Calculations on barium oxide (BaO) (space group P63/m, no. 176) with DFT-LDA yield a cell volume per atom of 30.0 Å³ per atom.